Simulation summary

Q: What does r2SCAN+D3(BJ)-ATM give for Ti3PdAg2 (P4/mmm)?
A: The density of states N(E) averaged over approximately E_F ± 0.2 eV is 0.842 states/eV per atom, the spin polarisation of the electronic states near the Fermi level is 12.12 % and the largest on-site spin moment is 0.886 μB.